Simulation summary

Formula  Space group  Method  Result
CuTlGe2P4  No. 82  DFT (r2SCAN)  atomic volume 20.9 Å3/atom
Tc2Os7C  No. 194  DFT (r2SCAN)  atomic volume 13.2 Å3/atom
Sr7W4O19  C2/c  DFT (r2SCAN)  computed lowest direct bandgap 3.46 eV
PbThI6  R3  hybrid DFT (HSE06)  computed band-gap energy 3.96 eV